{"compound": "FeTiO3F", "space_group": "P21", "method": "r2SCAN+U", "energy of formation [eV per atom]": -2.69}
{"compound": "Ca3AsP", "space_group": "Pnma", "method": "DFT (r2SCAN)", "bulk modulus [GPa]": 49}
{"compound": "CoPdZrO6", "space_group": "P21", "method": "r2SCAN+U", "volume [Å³ per atom]": 10.2}
{"compound": "CoMnIn2O6", "space_group": "Pm", "method": "r2SCAN+U", "remark": "the magnetic order is undecided", "net moment [μB per atom]": 0.40}
{"compound": "Fe2O3", "space_group": "Imma", "method": "hybrid DFT (HSE06)", "theoretical band gap [eV]": 2.56, "lab value": "Fe2O3 (α, R-3c): band gap = 2.2 eV (pure)"}
{"compound": "BiInO3", "space_group": "C2/c", "system": "(112) surface", "method": "DFT (r2SCAN)", "surface energy [J/m²]": 0.93}
{"compound": "BiGa3O6", "space_group": "P21/c", "method": "r2SCAN+rVV10", "energy of formation [eV per atom]": -1.91}
{"compound": "BiMoO4", "space_group": "Pna21", "method": "r2SCAN+U", "volume [Å³ per atom]": 13.8}
{"compound": "pyrochlore Bi2Tc2O7", "system": "(211) surface plane", "method": "r2SCAN+rVV10", "surface energy [J/m²]": 1.32}
{"compound": "Tm2GeTe4", "space_group": "P2", "method": "r2SCAN+rVV10", "density [g/cm³]": 6.98, "energy above competing phases [meV/atom]": 41}
{"compound": "Sc3Zr4S7", "space_group": "P-6", "method": "r2SCAN+rVV10", "mean voltage with Li down to 0.05 V [V]": 0.26, "capacity for Li down to 0.05 V [mAh/g]": 518, "change of volume with Li down to 0.05 V [%]": 94}
{"compound": "KFeO2", "space_group": "I-42d", "method": "r2SCAN+U", "density [g/cm³]": 3.35, "energy above competing phases [meV/atom]": 6}